r2SCAN+rVV10 predicts that Cs2AgCuO4 [Amm2, No. 38] has a shear modulus of elasticity of 12 GPa and a Young modulus of 33 GPa. DFT-PBE gives La2Mg [I4/mmm] a shear modulus of elasticity of 17 GPa and a Young modulus of 43 GPa.